Simulation summary

At the r2SCAN meta-GGA level, Sn3BaO4 (P-62c, hexagonal) (remark: signs depend on the cell's orientation) shows an EO coefficient r11 of -2.25 pm/V.
At the r2SCAN meta-GGA level, Ru2SeS3 (P21) (remark: signs depend on the cell's orientation) shows an EO coefficient r32 of -0.26 pm/V, an EO coefficient r12 of -0.16 pm/V, an EO coefficient r43 of -0.13 pm/V, an EO coefficient r61 of -0.09 pm/V, an EO coefficient r52 of 0.09 pm/V and an EO coefficient r41 of 0.08 pm/V.
At the r²SCAN and r²SCAN+rVV10 level, cinnabar (HgS) (P3221) (remark: signs depend on the cell's orientation) shows an EO coefficient r11 of 4.70 pm/V and an EO coefficient r41 of -1.21 pm/V.
According to r2SCAN meta-GGA, NaP (P212121, orthorhombic) (remark: signs depend on the cell's orientation) has an EO coefficient r41 of 2.65 pm/V, an EO coefficient r63 of 1.52 pm/V and an EO coefficient r52 of 1.22 pm/V.